We ran r2SCAN+rVV10 on a gain peak (mostly the rock of CH3 bonded to N) in the infrared difference spectrum (after less before, reacting groups only, field normal to the surface, 20 cm-1 line width) of the step O-H* + SiMe2(NMe2)2 → O-SiMe2(NMe2)* + HNMe2 on (101)-oriented alpha-cristobalite SiO2 with 4.9 Q3 Si-OH surface sites per nm² (simulation cell of 1.6 nm²) (remark: not checked against measurements; the product may have lower forms) and found that its IR intensity increase ΔI per cell, as one line of the same peak height is 5.1 km/mol.